[DFT (PBEsol)] manganese molybdenum sulfide MnMoS3 (P21/m) (remark: not the ground state): mean distance from the Mn site to its 6 nearest neighbours = 2.305 Å
[DFT (PBEsol)] lanthanum manganese aluminum oxide La2MnAlO6 (C2/m): mean distance from the Mn site to its 6 nearest neighbours = 1.987 Å
[DFT (PBEsol)] lithium manganese sulfide LiMnS2 (C2/m) (remark: not the ground state): mean distance from the Mn site to its 6 nearest neighbours = 2.344 Å
[rev-vdW-DF2] MnSSe (P2/m): mean distance from the Mn site to its 6 nearest neighbours = 2.389 Å
[PBE+D3(BJ)] cobalt manganese oxide Co5MnO12 (C2/m): mean distance from the Mn site to its 6 nearest neighbours = 1.904 Å